Simulation summary

PBEsol ΔSCF on r²SCAN+rVV10 geometries gives a surface Zn atom (bonded to 4 O; 1.3 Å below the adsorbate-free surface's top heavy atom; one of 2 alike) beside intact adsorbed AlCl3 on (0001) face of wurtzite-structure ZnO after hydroxylation, carrying 5.6 OH bridges per nm² (surface coverage 0.92 nm⁻²) (remark: its lab check passed, but had no case like this; the slab has an unscreened polarization field; partly dissociated, with a bond stretched by over 18%; the slab's own field lowers the top's lines by roughly 0.2 eV against the substrate's; at best metastable, as a reacted form is lower; a bond of the surface opens) a Zn 2p3/2 relative binding energy (substrate line set to zero) of 0.54 eV.